NH6F3 (#44)
functional: r2SCAN
calculated band gap: 7.90 eV

IrNb3B3 (#12)
functional: PBE
calculated band gap: 0.00 eV

CsLu3As2Se2 (R-3m)
functional: HSE06
calculated band gap: 0.54 eV

TaAg3S4 (#31)
functional: r2SCAN
calculated band gap: 1.79 eV

FeReMoB2 (#65)
functional: PBE
calculated band gap: 0.00 eV

PtLiCs (#129)
functional: HSE06
calculated band gap: 1.47 eV

Tl2AlCrF6 (I4/mmm)
functional: r2SCANh
calculated band gap: 1.37 eV

Ti2Mn2La2O11 (#8)
functional: HSE06
calculated band gap: 1.98 eV